First-principles data

1. aqueous conversion of [Hf(C2H4NO2)(OH)4]⁻ (distorted octahedral, singlet, ligand bound by 1 amine N and 1 carboxyl O) to [Hf(C2H4NO2)(OH)4(H2O)]⁻ (octahedral, singlet, ligand bound by 1 carboxyl O), balanced by liquid water; ligand, in any protonation state: glycinate: ωB97M-V/SMD//B3LYP-D4 with no outer waters (remark: not checked against measurements) standard Gibbs energy change at 25 °C 26.6 kJ mol⁻¹
2. aqueous conversion of [Y(C2O4)(H2O)7]⁺ (tricapped trigonal prismatic, singlet, ligand bound by 2 carboxyl O) to [Y(C2O4)(H2O)6]⁺ (square antiprismatic, singlet, ligand bound by 2 carboxyl O), balanced by liquid water; ligand, in any protonation state: oxalate: ωB97M-V/SMD//B3LYP-D4 with no outer waters (remark: not checked against measurements) standard Gibbs energy change at 25 °C -16.1 kJ mol⁻¹
3. the aqueous conversion of [InF3(H2O)4] (pentagonal bipyramidal, singlet) to [InF3(H2O)3] (octahedral, singlet), balanced by liquid water: ωB97M-V/SMD//B3LYP-D4 with no outer waters (remark: not checked against measurements) standard Gibbs energy change at 25 °C -19.2 kJ mol⁻¹
4. aqueous conversion of [Ba(H2O)9]²⁺ (capped square antiprismatic, singlet) to [Ba(H2O)7]²⁺ (capped trigonal prismatic, singlet), any H2O consumed or released counted as liquid water: PBE0-D3(BJ)/SMD//B3LYP-D4 with no outer waters (remark: not checked against measurements) standard Gibbs energy change at 25 °C -3.0 kJ mol⁻¹
5. the aqueous conversion of [ZrF(OH)(H2O)6]²⁺ (dodecahedral, singlet) to [ZrF(OH)(H2O)4]²⁺ (octahedral, singlet), balanced by liquid water: PBE0-D3(BJ)/SMD//B3LYP-D4 with no outer waters (remark: not checked against measurements) standard Gibbs energy change at 25 °C -5.0 kJ mol⁻¹
6. aqueous conversion of [Ce(H2PO4)(H2O)8]³⁺ (tricapped trigonal prismatic, singlet, ligand bound by 1 phosphoryl O, protonated at phosphoryl O ×2) to [Ce(H3PO4)(OH)(H2O)6]³⁺ (square antiprismatic, singlet, ligand bound by 1 phosphoryl O, protonated at phosphoryl O ×3), balanced by liquid water; ligand, in any protonation state: phosphate: PBE0-D3(BJ)/SMD//B3LYP-D4 with no outer waters (remark: not checked against measurements) standard Gibbs energy change at 25 °C -9.6 kJ mol⁻¹
7. aqueous conversion of [Ta(O2)2(OH)(H2O)3] (distorted dodecahedral, singlet, ligand bound by 4 O) to [Ta(HO2)(O2)(OH)2(H2O)] (pentagonal bipyramidal, singlet, ligand bound by 3 O and 1 OH, protonated at coordinated O), balanced by liquid water; ligand, in any protonation state: peroxide: ωB97M-V/SMD//B3LYP-D4 with no outer waters (remark: not checked against measurements) standard Gibbs energy change at 25 °C 1.4 kJ mol⁻¹
8. aqueous conversion of [Pb(C2H6O7P2)(H2O)3] (roughly square pyramidal, singlet, ligand bound by 2 phosphoryl O, protonated at alcohol O and phosphoryl O ×2) to [Pb(C2H6O7P2)(H2O)2] (seesaw, singlet, ligand bound by 2 phosphoryl O, protonated at alcohol O and phosphoryl O ×2), balanced by liquid water; ligand, in any protonation state: 1-hydroxyethane-1,1-diphosphonate: r²SCAN-D4/SMD//B3LYP-D4 with no outer waters (remark: not checked against measurements) standard Gibbs energy change at 25 °C -1.7 kJ mol⁻¹